fluorite-type cobalt disilicide [Fm-3m], +2% uniaxial strain along [110]
functional: PET-MAD-S 1.6 (machine-learned potential)
softest optical mode frequency at q = 0 (negative if unstable): 284.1 cm⁻¹

rock-salt titanium carbide
functional: GGA-PBEsol
electrical resistivity at 300 K: 12 μΩ·cm
expt.: resistivity = 52 μΩ cm